DFT-r2SCAN run on orthorhombic Ag2AsS3 (Imm2, no. 44) finished: absorptive part of the interband relative permittivity at 3 eV = 4.5, absorptive part of the interband relative permittivity at 5 eV = 6.1